First-principles data

According to r²SCAN+rVV10, tetragonal GeSe3 (P4_3) has a magnetic moment of 0.00 μB per atom.

According to r²SCAN+rVV10, rhombohedral Rb4CaCr3Cl12 (R-3) has a magnetic moment of 0.60 μB per atom.

According to r²SCAN+U, LiFeAsO4 (I212121) has a magnetic moment of 0.00 μB per atom.

At the r²SCAN+rVV10 level, hexagonal W2Fe3Ge (P6_3/mmc) shows a magnetic moment of 1.25 μB per atom.

At the DFT (PBEsol) level, hexagonal La3Pt2Au3Bi (P-62m) shows a magnetic moment of 0.00 μB per atom.

According to r²SCAN+rVV10, Ni3CuGe4 (Pm) has a magnetic moment of 0.00 μB per atom.

At the r2SCAN meta-GGA level, rhombohedral CaNi3Se4 (R-3m) (remark: the magnetic order is undecided) shows a magnetic moment of 0.00 μB per atom.

According to r²SCAN+rVV10, Ca2SnS4 (Fddd) has a magnetic moment of 0.00 μB per atom.